Simulation summary

Q: What does r2SCAN+rVV10 give for intermetallic YNi₂Al₃ (P6/mmm)?
A: The net spin moment is 0.00 μB/atom.